Within r²SCAN+rVV10, orthorhombic ZrGeTe4 [No. 36] is found to have a net magnetic moment μ of 0.00 μ_B/atom.
Within DFT-PBE, tetragonal Zr2Ta3Cl2 [No. 115] is found to have a net magnetic moment μ of 0.00 μ_B/atom.
cubic ordered Mg0.25Zn0.75O [No. 221] was studied in r²SCANh, where its net magnetic moment μ equals 0.00 μ_B/atom.
Within DFT (r2SCAN), orthorhombic La2PdH4O2 [No. 64] is found to have a net magnetic moment μ of 0.00 μ_B/atom.
orthorhombic YRhGe2 [No. 62] was studied in DFT (r2SCAN), where its net magnetic moment μ equals 0.00 μ_B/atom.
Within DFT (r2SCAN), hexagonal Mn6Co6BP5 [No. 189] (remark: the magnetic order is undecided) is found to have a net magnetic moment μ of 1.21 μ_B/atom.
Rb3LiFeMoO8 [P3m1] was studied in r²SCAN+U, where its net magnetic moment μ equals 0.00 μ_B/atom.
Within r²SCAN+rVV10, monoclinic TlCuTiTe3 [No. 11] is found to have a net magnetic moment μ of 0.00 μ_B/atom.
monoclinic Mg3Cr3V2S8 [No. 5] was studied in DFT (r2SCAN), where its net magnetic moment μ equals 0.00 μ_B/atom.
Ti6GaPb [P-6m2] was studied in DFT-PBE, where its net magnetic moment μ equals 0.00 μ_B/atom.
tetragonal LaNi2Al2 [No. 139] was studied in DFT (r2SCAN), where its net magnetic moment μ equals 0.00 μ_B/atom.
triclinic HgVO3 [No. 2] was studied in r²SCAN+rVV10, where its net magnetic moment μ equals 0.00 μ_B/atom.
rhombohedral silver tantalate [No. 148] was studied in DFT (r2SCAN), where its net magnetic moment μ equals 0.00 μ_B/atom.
trigonal Co3Al2Si [No. 164] was studied in DFT (r2SCAN), where its net magnetic moment μ equals 0.25 μ_B/atom.
anti-K2NiF4-type Ca4P2O was studied in vdW-DF-cx, where its net magnetic moment μ equals 0.00 μ_B/atom.
cubic sodium chloride [No. 216] was studied in DFT-PBE, where its net magnetic moment μ equals 0.00 μ_B/atom.